DFT results

compound  space group  case  theory  result
hexagonal InV₄C₂Sb (112̄0)  P6̄m2  4.6 Å thick film  HISS  density of states N(E) averaged over approximately EF ± 0.2 eV 0.393 states/eV per atom
tetragonal AlNi₈ (001)  I4/mmm  5.2 Å thick film  LDA  density of states N(E) averaged over approximately EF ± 0.2 eV 1.763 states/eV per atom; spin polarisation near the Fermi level -60.55 %; maximum site-projected spin moment 0.522 Bohr magnetons